* YBiMg2O6 (space group R3): r²SCAN (remark: signs depend on the cell's orientation) second-harmonic coefficient (d33) -8.91 pm/V, second-harmonic coefficient (d22) 7.92 pm/V, second-harmonic coefficient (d11) 3.71 pm/V, second-harmonic coefficient (d31) 3.49 pm/V
* CsSm2CuSe4 (space group Cmcm): r2SCAN+rVV10 mean phonon frequency (Cs) 74 cm-1, mean phonon frequency (Sm) 102 cm-1, mean phonon frequency (Cu) 112 cm-1, mean phonon frequency (Se) 139 cm-1